Calculated properties

## dolomite-type CaB2SnO6
DFT-HSE06 results
computed bandgap energy: 5.90 eV

## GdAg2 (I4/mmm)
DFT-HSE06 results
computed bandgap energy: 0.00 eV

## TiZr2TaSe8 (P2/m)
vdW-DF2 results
computed bandgap energy: 0.00 eV

## LaIrZn (Pnma), (1 0 0) surface, 10.6 Å thick film
HSE03 results
computed bandgap energy: 0.00 eV

## Ta2Nb9 (C2/m), (001) surface, 6.2 Å film
DFT-r2SCAN results
computed bandgap energy: 0.00 eV

## MoPt2 (Immm), (1 0 0) surface, 9.6 Å thick film
HSEsol+SOC results
computed bandgap energy: 0.00 eV

## CsCl2 (I4/mmm), (1 0 0) surface, 9.4 Å thick film
HSE12s results
computed bandgap energy: 3.62 eV

## double perovskite Ca2CrSbO6
DFT-PBEsol results
computed bandgap energy: 0.89 eV

## Ti2VMoC4 (R3m), (11-20) surface, 4.5 Å thick film
DFT-HSE06 results
computed bandgap energy: 0.00 eV

## Cr3MnO8 (Cm)
r2SCAN+rVV10 results
computed bandgap energy: 0.00 eV

## Ca4CuNi (Pmn21)
DFT-HSE06 results
computed bandgap energy: 0.00 eV

## NaIBr3 (P-1), (100) surface, 11.1 Å film
GW (G₀W₀@r2SCAN) results
computed bandgap energy: 4.20 eV